BaSrTi2O6 (P4/mmm)
functional: PBEsol
electron band mass: 0.57 m_0

Zn2SnGeO6 (R3, rhombohedral), (0001) in-plane biaxial strain of +3%, no out-of-plane cell relaxation
functional: PBE
direction-averaged in-plane stress σ_ip (positive for tension): 11.97 GPa

gallium monotelluride, freestanding sheet, isotropic in-plane strain of -0.75%
functional: PBE
electron band mass: 0.28 m_0

BaF2 (Pnma), on the lattice of PbF2
functional: PBEsol
electron band mass: 0.73 m_0